DFT results

optB88-vdW//rev-vdW-DF2 run on CHCHCCHC adsorbed on the (110) facet of tetragonal-phase MoSi2 terminated by molybdenum and silicon (remark: the same calculation in rev-vdW-DF2 missed its lab check) finished: formation energy relative to CH4(g) and H2(g) = 5.38 eV